Computed values

Within B3LYP-D4/C-PCM, the second transition state in the aqueous cleavage of the Si-O bond of Si(OH)3-OCH3 (a cluster model of deposited SiO2) by water (helped by H3PO4) (3 further explicit waters, etchant at 1 mol/L, associative path; at this point: Si-O breaks and H transfer) is found to have a Si–O distance to the leaving group of 1.937 angstrom and an imaginary frequency magnitude of 540 1/cm.